Calculated properties

orthorhombic Pd2Y7Se2(100) surface (Imm2, #44), Pd2Y7Se2 termination above Pd2Y7Se2 by DFT-r2SCAN => surface relaxation Δz of the outer Pd atoms (relative to the slab center, outward positive) -0.20 Å
Sr8PtSi2O14 (C2), (20-1) surface, ending in O over SiO by DFT-r2SCAN => surface relaxation Δz of the outer O atoms (relative to the slab center, outward positive) -0.40 Å
Sc5Si3 (P63/mcm), (10-11) surface, ending in half a plane of Sc over Si, Sc, ScSi, Sc, Si and 2 Sc by DFT-r2SCAN => surface relaxation Δz of the outer Sc atoms (relative to the slab center, outward positive) -0.26 Å
monoclinic IrSr3O6(10-1) surface (P2_1/c, #14), O termination above O and O by DFT-r2SCAN => surface relaxation Δz of the outer O atoms (relative to the slab center, outward positive) -0.31 Å
ReAl12 (Im-3), (100) surface, ending in 4 Al over ReAl4 by DFT-r2SCAN => surface relaxation Δz of the outer Al atoms (relative to the slab center, outward positive) -0.16 Å
D019 MoCo3 (P63/mmc), (0001) surface, ending in MoCo3 over MoCo3 by DFT-r2SCAN => surface relaxation Δz of the outer Mo atoms (relative to the slab center, outward positive) -0.12 Å, surface relaxation Δz of the outer Co atoms (relative to the slab center, outward positive) -0.02 Å
rhombohedral Ru2Ba3O9(10-11) surface (R-3c, #167), O (out of BaO2) termination above BaO (out of BaO2) and O by DFT-r2SCAN => surface relaxation Δz of the outer O atoms (relative to the slab center, outward positive) -0.07 Å
trigonal InTiZrN(10-11) surface (P-3m1, #164), half a layer of N termination above In by DFT-r2SCAN => surface relaxation Δz of the outer N atoms (relative to the slab center, outward positive) -0.13 Å
orthorhombic VBaS3(010) surface (Cmc2_1, #36), S termination above Ba by DFT-r2SCAN => surface relaxation Δz of the outer S atoms (relative to the slab center, outward positive) 0.03 Å
tetragonal Zn2OSe(101) surface (I-42d, #122), half a layer of Zn termination above Se by DFT-r2SCAN => surface relaxation Δz of the outer Zn atoms (relative to the slab center, outward positive) -0.57 Å
hexagonal InLa2(11-20) surface (P-6m2, #187), InLa2 termination above InLa2 by DFT-r2SCAN => surface relaxation Δz of the outer In atoms (relative to the slab center, outward positive) -0.07 Å
orthorhombic Ga3PdSr(110) surface (Cmcm, #63), Ga termination above 2 Ga by DFT-r2SCAN => surface relaxation Δz of the outer Ga atoms (relative to the slab center, outward positive) -0.10 Å
Ge2TeSe (Pm), (010) surface, ending in half a plane of GeTe over GeSe by r2SCAN+rVV10 => surface relaxation Δz of the outer Ge atoms (relative to the slab center, outward positive) -0.42 Å, surface relaxation Δz of the outer Te atoms (relative to the slab center, outward positive) 0.11 Å
MgCdTe2 (Pmn21), (110) surface, ending in MgCdTe2 over MgCdTe2 by r2SCAN+rVV10 => surface relaxation Δz of the outer Te atoms (relative to the slab center, outward positive) 0.23 Å, surface relaxation Δz of the outer Cd atoms (relative to the slab center, outward positive) -0.68 Å, surface relaxation Δz of the outer Mg atoms (relative to the slab center, outward positive) -0.68 Å
tetragonal Cr2Ba2CsF11(001) surface (I4/mmm, #139), half a layer of CsF termination above Cr by r2SCAN+U => surface relaxation Δz of the outer F atoms (relative to the slab center, outward positive) -0.10 Å, surface relaxation Δz of the outer Cs atoms (relative to the slab center, outward positive) -0.19 Å
tetragonal Cr2BaAs2(001) surface (I4/mmm, #139), half a layer of Ba termination above As by DFT-r2SCAN => surface relaxation Δz of the outer Ba atoms (relative to the slab center, outward positive) -0.46 Å
rhombohedral ScAuO2(11-20) surface (R-3m, #166), ScAuO2 termination above ScAuO2 by DFT-r2SCAN => surface relaxation Δz of the outer O atoms (relative to the slab center, outward positive) -0.06 Å, surface relaxation Δz of the outer Sc atoms (relative to the slab center, outward positive) -0.18 Å, surface relaxation Δz of the outer Au atoms (relative to the slab center, outward positive) -0.10 Å
orthorhombic CoTiB3(110) surface (Cmcm, #63), Ti termination above Co by DFT-r2SCAN => surface relaxation Δz of the outer Ti atoms (relative to the slab center, outward positive) -0.10 Å
orthorhombic CuPtLaCa(100) surface (Amm2, #38), half a layer of CaPt termination above LaCu by DFT-r2SCAN => surface relaxation Δz of the outer Ca atoms (relative to the slab center, outward positive) -0.02 Å, surface relaxation Δz of the outer Pt atoms (relative to the slab center, outward positive) -0.28 Å
orthorhombic YBa4SbO8(111) surface (Cmmm, #65), O termination above 2 Ba by DFT-r2SCAN => surface relaxation Δz of the outer O atoms (relative to the slab center, outward positive) -0.09 Å
Zr5Sn3N (P63/mcm), (0001) surface, ending in half a plane of Zr2N over Zr3Sn3 by DFT-r2SCAN => surface relaxation Δz of the outer Zr atoms (relative to the slab center, outward positive) -0.01 Å, surface relaxation Δz of the outer N atoms (relative to the slab center, outward positive) -0.57 Å
wurtzite ZnSe(10-10) surface, ZnSe termination above ZnSe by DFT-r2SCAN => surface relaxation Δz of the outer Zn atoms (relative to the slab center, outward positive) -0.57 Å, surface relaxation Δz of the outer Se atoms (relative to the slab center, outward positive) 0.17 Å
monoclinic GaPd2Ca2(11-1) surface (C2/c, #15), Ga termination above Ca by DFT-r2SCAN => surface relaxation Δz of the outer Ga atoms (relative to the slab center, outward positive) -0.19 Å
hexagonal Y10Ge3Sb3(10-11) surface (P-62m, #189), half a layer of YGe termination above Y by DFT-r2SCAN => surface relaxation Δz of the outer Ge atoms (relative to the slab center, outward positive) -0.21 Å, surface relaxation Δz of the outer Y atoms (relative to the slab center, outward positive) -0.37 Å